Computed values

With DFT (r2SCAN), we obtain for IrRhCoTi in Pmmm a modulus of rigidity (G) of 118 GPa, an elastic modulus of 304 GPa, a negative ratio of transverse to axial strain of 0.29, a ρ of 12.4 g cm⁻³, a bulk modulus of elasticity of 236 GPa and a universal elastic anisotropy index of 0.79. Calculations on Ta2AuAl in I4/mmm with DFT (r2SCAN) yield a modulus of rigidity (G) of 54.2 GPa, an elastic modulus of 149 GPa, a negative ratio of transverse to axial strain of 0.37, a ρ of 14.5 g cm⁻³, a bulk modulus of elasticity of 191 GPa and a universal elastic anisotropy index of 23. With r2SCAN+rVV10, we obtain for BaPt(CN)4·4H2O in C2/c a modulus of rigidity (G) of 10.2 GPa, an elastic modulus of 27.5 GPa, a negative ratio of transverse to axial strain of 0.35, a ρ of 3.34 g cm⁻³, a bulk modulus of elasticity of 28.8 GPa and a universal elastic anisotropy index of 0.91. Experiment gives it a density of 3.09 g/cm³ (single crystal). With DFT (r2SCAN), we obtain for Na2CdCl4 in Pbam a modulus of rigidity (G) of 12.3 GPa, an elastic modulus of 32.2 GPa, a negative ratio of transverse to axial strain of 0.31, a ρ of 3.02 g cm⁻³, a bulk modulus of elasticity of 28.6 GPa and a universal elastic anisotropy index of 0.30.